First-principles data

| compound | space group | theory | result |
|---|---|---|---|
| Ag2CuAuF6 | P-1, triclinic | HSE06 hybrid DFT | electronic part of the relative permittivity (εel) 3.37; real part of the refractive index 1.83; refractive index anisotropy (Δn) 0.135; sub-gap reflectivity R 0.087; αe 14.3 Å³ per formula unit |
| hexagonal YH3 | P-3c1, trigonal | HSE06 hybrid DFT | electronic part of the relative permittivity (εel) 6.49; real part of the refractive index 2.55; refractive index anisotropy (Δn) 0.070; sub-gap reflectivity R 0.190; αe 5.91 Å³ per formula unit |
| BaSi4O9 | P321, trigonal | r2SCAN meta-GGA | electronic part of the relative permittivity (εel) 2.86; ε_ion 5.70; real part of the refractive index 1.69; refractive index anisotropy (Δn) 0.037; sub-gap reflectivity R 0.066; αe 15.0 Å³ per formula unit |
| BaAu2F12 | P-4m2 | r2SCAN and r2SCAN+rVV10 | electronic part of the relative permittivity (εel) 2.47; real part of the refractive index 1.57; refractive index anisotropy (Δn) 0.002; sub-gap reflectivity R 0.050; αe 19.8 Å³ per formula unit; maximum polar LO phonon wavenumber 672 cm-1 |
| BaV2O6 | C222, orthorhombic | r2SCAN meta-GGA | electronic part of the relative permittivity (εel) 3.60; real part of the refractive index 1.90; refractive index anisotropy (Δn) 0.081; sub-gap reflectivity R 0.096; αe 15.7 Å³ per formula unit; maximum polar LO phonon wavenumber 1031 cm-1 |
| KSr4(BO3)3 | Ama2, orthorhombic | HSE06 hybrid DFT | electronic part of the relative permittivity (εel) 2.85; real part of the refractive index 1.69; refractive index anisotropy (Δn) 0.036; sub-gap reflectivity R 0.065; αe 20.7 Å³ per formula unit |
| Li14P2O3N6 | P-3, trigonal | r2SCAN meta-GGA | electronic part of the relative permittivity (εel) 3.46; ε_ion 4.87; real part of the refractive index 1.86; refractive index anisotropy (Δn) 0.094; sub-gap reflectivity R 0.090; αe 23.5 Å³ per formula unit |
| Sr4O(SeO3)Se2 | Pm, monoclinic | r2SCAN meta-GGA | electronic part of the relative permittivity (εel) 4.18; ε_ion 8.66; real part of the refractive index 2.05; refractive index anisotropy (Δn) 0.067; sub-gap reflectivity R 0.118; αe 29.9 Å³ per formula unit |